{"formula": "orthorhombic Ag₂In", "sg": "Pnma", "xc": "r²SCAN+D4", "density of states within about 0.4 eV of the Fermi energy [states/eV per atom]": 0.269}
{"formula": "monoclinic PtS₅Sn₃Te₃", "sg": "Cm", "case": "aluminum incorporated on the tin sublattice (site 1 of 3), sublattice concentration 1/6", "xc": "optB88-vdW", "density of states within about 0.4 eV of the Fermi energy [states/eV per atom]": 0.240}
{"formula": "tetragonal YC2", "sg": "I4/mmm", "case": "B substituting for C, 1 in 16", "xc": "HSE06", "density of states within about 0.4 eV of the Fermi energy [states/eV per atom]": 0.220}
{"formula": "rhombohedral La₂Ni₉Sr", "sg": "R-3m", "case": "neutral nickel vacancy defect (site 2 of 3), simulation box of 36 atoms", "xc": "BEEF-vdW", "remark": "doubtful: the average over energy may be far from the value at the Fermi level itself, and can even change the other way", "density of states within about 0.4 eV of the Fermi energy [states/eV per atom]": 0.954}
{"formula": "monoclinic B₄CoNi₈Pd₂Pt", "sg": "Cm", "xc": "HSE06", "density of states within about 0.4 eV of the Fermi energy [states/eV per atom]": 0.352, "spin polarization ratio near the Fermi energy [%]": -15.63, "maximum local spin moment [Bohr magnetons]": 2.356}
{"formula": "tetragonal Pt₉Sc₂Y", "sg": "P4/mmm", "case": "manganese incorporated on the scandium sublattice, sublattice concentration 1/4", "xc": "r²SCAN+rVV10", "density of states within about 0.4 eV of the Fermi energy [states/eV per atom]": 0.657, "spin polarization ratio near the Fermi energy [%]": 5.00, "net spin magnetic moment per cell [Bohr magnetons]": 4.915, "maximum local spin moment [Bohr magnetons]": 4.250}
{"formula": "tetragonal Al₁₁Hf₅", "sg": "P4mm", "case": "tin incorporated on the aluminum sublattice (site 2 of 7), sublattice concentration 1/22", "xc": "PBEsol", "density of states within about 0.4 eV of the Fermi energy [states/eV per atom]": 0.381}
{"formula": "cubic PuO₂ (plutonium dioxide)", "sg": "Fm-3m", "case": "neutral lithium interstitial defect, simulation box of 24 atoms", "xc": "HSE06", "remark": "doubtful: the cells may be in different spin or electronic states, so their differences needn't come from the stated change", "density of states within about 0.4 eV of the Fermi energy [states/eV per atom]": 0.294}
{"formula": "trigonal BaCaGa₂Zn₂", "sg": "P-3m1", "case": "neutral zinc vacancy defect, simulation box of 24 atoms", "xc": "r²SCAN-L", "density of states within about 0.4 eV of the Fermi energy [states/eV per atom]": 0.541}
{"formula": "La8RhGe5", "sg": "I-4", "case": "neutral Rh-on-La antisite (9-fold site), 28-atom cell", "xc": "LDA", "density of states within about 0.4 eV of the Fermi energy [states/eV per atom]": 0.719}
{"formula": "trigonal Hf₂N₆Nb₃Ta", "sg": "P3m1", "xc": "HSE06", "density of states within about 0.4 eV of the Fermi energy [states/eV per atom]": 0.180}
{"formula": "orthorhombic Ag₂AuPd₅", "sg": "Pbam", "xc": "HISS", "density of states within about 0.4 eV of the Fermi energy [states/eV per atom]": 0.519}
{"formula": "TiCo2Al5", "sg": "I4/mmm", "case": "Ru substituting for Co, 1 in 8", "xc": "TM", "density of states within about 0.4 eV of the Fermi energy [states/eV per atom]": 0.488}
{"formula": "rhombohedral Cu₅Mg", "sg": "R32", "case": "neutral copper vacancy defect (next to 10 Cu and 2 Mg), simulation box of 24 atoms", "xc": "r²SCAN+D4", "density of states within about 0.4 eV of the Fermi energy [states/eV per atom]": 0.318}
{"formula": "Ba4AsSe2", "sg": "Cmcm", "xc": "r²SCAN+D3(BJ)-ATM+SOC", "density of states within about 0.4 eV of the Fermi energy [states/eV per atom]": 0.556}
{"formula": "orthorhombic AuIn₂La₃MgPt₂", "sg": "Amm2", "xc": "HSE06", "density of states within about 0.4 eV of the Fermi energy [states/eV per atom]": 0.523}
{"formula": "Heusler AlHfNi₂", "case": "gallium incorporated on the hafnium sublattice, sublattice concentration 1/8", "xc": "r2SCAN", "density of states within about 0.4 eV of the Fermi energy [states/eV per atom]": 0.584}
{"formula": "MoSi2-type PdTi₂", "sg": "I4/mmm", "case": "platinum incorporated on the palladium sublattice, sublattice concentration 1/9", "xc": "PBEsol", "density of states within about 0.4 eV of the Fermi energy [states/eV per atom]": 0.757}
{"formula": "1T-silicon ditelluride", "xc": "TASK", "remark": "doubtful", "density of states within about 0.4 eV of the Fermi energy [states/eV per atom]": 0.247}
{"formula": "tetragonal Cr₂Nb", "sg": "I4₁/amd", "xc": "r2SCAN", "density of states within about 0.4 eV of the Fermi energy [states/eV per atom]": 1.033}
{"formula": "cubic AuCu₄U", "sg": "F-43m", "case": "neutral copper antisite on the uranium site, simulation box of 24 atoms", "xc": "HSE06", "remark": "not the ground state; doubtful: the cells may be in different spin or electronic states, so their differences needn't come from the stated change", "density of states within about 0.4 eV of the Fermi energy [states/eV per atom]": 0.353, "spin polarization ratio near the Fermi energy [%]": 3.21, "net spin magnetic moment per cell [Bohr magnetons]": 6.856, "maximum local spin moment [Bohr magnetons]": 1.970}
{"formula": "tetragonal Co₄Fe₃", "sg": "I4/mmm", "case": "neutral cobalt vacancy defect (14-fold site), simulation box of 35 atoms", "xc": "r2SCAN", "density of states within about 0.4 eV of the Fermi energy [states/eV per atom]": 0.397, "spin polarization ratio near the Fermi energy [%]": -35.09, "net spin magnetic moment per cell [Bohr magnetons]": 78.36, "maximum local spin moment [Bohr magnetons]": 3.097}
{"formula": "Y2CuNi3Ge4", "sg": "P-4m2", "xc": "LDA", "density of states within about 0.4 eV of the Fermi energy [states/eV per atom]": 0.463}
{"formula": "tetragonal Al₁₂Mo₂NbTi", "sg": "I4/mmm", "case": "neutral molybdenum antisite on the aluminum site (next to 8 Al, 2 Nb and 2 Ti), simulation box of 32 atoms", "xc": "OFR2", "density of states within about 0.4 eV of the Fermi energy [states/eV per atom]": 0.403}